crystal; symmetry; case; theory; remark; result
Mg4 Ni5 Sn6; Cm; -; r²SCAN; -; density of states N(E) averaged over approximately EF ± 0.4 eV 0.454 states/eV per atom
LaNbO4; I41/a; (101) surface, 4.9 Å film; GGA-PBEsol; -; E_vac − E_VBM 6.9 eV
scheelite-type BaWO4; I41/a; tungsten-site silver, 1 in every 8 substituted; r²SCAN; -; "average of the 4 shortest interatomic distances from the doping site 1.939 Å; change in cell volume per atom 0.008 %"
Ge11 Si1 Sn4; P3m1; neutral germanium vacancy (site 1 of 11), supercell of 48 atoms; HSE; -; density of states N(E) averaged over approximately EF ± 0.4 eV 0.131 states/eV per atom
Nb1 V5 W4; P4/mmm; -; GGA-PBEsol; -; B0 244 GPa
Br5 Cl1 Ir1 Li2; P1; -; LDA; -; density of states N(E) averaged over approximately EF ± 0.4 eV 0.649 states/eV per atom
HfTiTe4; Imma; (110) surface, 5.5 Å film; r²SCAN; -; specific surface energy 0.3 J/m²
Eu2PI; R-3m; (11-20) surface, 6.4 Å film; HSE; doubtful: it includes the strain energy of another functional's geometry; specific surface energy 0.7 J/m²
Ga7 In1 P8; Amm2; phosphorus-site arsenic (site 3 of 4), 1 in every 16 substituted; CAM-B3LYP; -; "calculated widest band gap in the vicinity of the Fermi level 4.808 eV; calculated HOMO-LUMO energy gap ΔEHL 4.808 eV"
Co8 Mn4 Pb1 Sn3; Pm-3m; -; r2SCAN+rVV10; -; "density of states N(E) averaged over approximately EF ± 0.4 eV 0.569 states/eV per atom; near-EF spin polarization -3.11 %; largest local spin magnetic moment μ_spin 3.486 Bohr magnetons; enthalpy of mixing ΔH_mix from the Fm-3m end members MnCo2Sn and MnCo2Pb 1.372 meV per atom"
B2 PdCu; Pm-3m; copper-site rhenium, 1 in every 16 substituted; HSEsol; -; density of states N(E) averaged over approximately EF ± 0.4 eV 0.296 states/eV per atom
Au1 Ge1 Zn1(110) surface; F-43m; 10.7 Å thin film; optPBE-vdW; doubtful: it includes the strain energy of another functional's geometry; specific surface energy 0.8 J/m²
Ca1 Ni1 Rh1 Si2(100) surface; I-4m2; 7.9 Å thin film; LDA; -; work function φ 4.3 eV
Ga4 Ge1 N6 Zn1; Cm; gallium-site tin (site 1 of 2), 1 in every 12 substituted; r²SCAN; -; ΔE_sub 3.2 eV
S5 Te1 Zn6(100) surface; C2; 5.8 Å thin film; HSE; -; "average nearest-neighbor distance ⟨dNN⟩ 2.320 Å; geometric slab thickness excluding atomic radii 4.122 Å; separation of the closest pair of atoms 2.276 Å"
Sr2CaMg3; P4/mmm; -; GGA-PBEsol; -; volume per atom 34 A^3/atom
Ru5Ir; P-62m; neutral Ru vacancy (next to 2 Ir and 10 Ru), 36-atom cell; r²SCAN; -; "mean outward displacement of first-shell atoms from the defect site -0.005 Å; maximum host-atom displacement Δr_max 0.041 Å"
Al1 As1 In1 P1(010) surface; Cm; 8.2 Å thin film; HSE; -; E_vac − E_VBM 5.8 eV
Bi1 C3 Ti4; R-3m; -; GGA-PBEsol; -; volume per atom 13 A^3/atom
Pt4 S2 Se3 Te3; P1; neutral sulfur self-interstitial, 24-atom host supercell, chemical potentials taken from the elemental phases; vdW-DF3-opt2; doubtful: it includes the strain energy of another functional's geometry; formation energy E_f 1.2 eV
Al1 C2 Hf1 Nb2; P63/mmc; neutral hafnium vacancy, supercell of 48 atoms; r²SCAN; -; density of states N(E) averaged over approximately EF ± 0.4 eV 0.284 states/eV per atom
C1 Ge5 Pb2 Si4; R3; -; HSE; -; density of states N(E) averaged over approximately EF ± 0.4 eV 0.229 states/eV per atom
Co3 Ni1; I4/mmm; cobalt-site zinc (site 2 of 2), 1 in every 24 substituted; r²SCAN; -; "density of states N(E) averaged over approximately EF ± 0.4 eV 0.815 states/eV per atom; near-EF spin polarization -67.05 %; total magnetic moment per cell 47.3 Bohr magnetons; largest local spin magnetic moment μ_spin 1.980 Bohr magnetons"
Ag1 Pd2 Zn1; P4/mmm; -; MS-B86bl; -; density of states N(E) averaged over approximately EF ± 0.4 eV 0.257 states/eV per atom
Al6 Ge5; R-3c; germanium-site palladium (4-fold site), 1 in every 20 substituted; HSE; -; ΔE_sub 0.2 eV
Cu1 O6 W1 Zn2; P1; neutral oxygen vacancy (site 5 of 6), supercell of 30 atoms; r2SCAN+rVV10; -; "total magnetic moment per cell 1 Bohr magnetons; largest local spin magnetic moment μ_spin 0.596 Bohr magnetons"
Ag1 In1 Ni2; P-3m1; indium-site tin (6-fold site), 1 in every 9 substituted; GGA-PBEsol; -; density of states N(E) averaged over approximately EF ± 0.4 eV 0.830 states/eV per atom
Ni1 Sb2 U1(101) surface; P4/nmm; 7.7 Å thin film; GGA-PBEsol; -; "density of states N(E) averaged over approximately EF ± 0.2 eV 2.145 states/eV per atom; near-EF spin polarization 65.62 %; largest local spin magnetic moment μ_spin 2.082 Bohr magnetons"
Al2 B2 Cr1 Mn1; C2/m; -; GGA-PBEsol; -; "mean Mn–neighbor distance (6 nearest neighbors) 2.109 Å; mean Cr–neighbor distance (6 nearest neighbors) 2.120 Å"
Hg3 Mg1 S3 Se1; R3m; -; GGA-PBEsol; -; B0 56 GPa
C15 Hf2 Nb16; P1; far configuration; r²SCAN; -; d_min(Hf–Hf) 5.429 Å
S5 Se3 Ta1 W3; P1; neutral selenium-on-sulfur antisite defect (site 2 of 5), supercell of 24 atoms; rVV10; doubtful: the cell may not be fully relaxed; density of states N(E) averaged over approximately EF ± 0.4 eV 0.287 states/eV per atom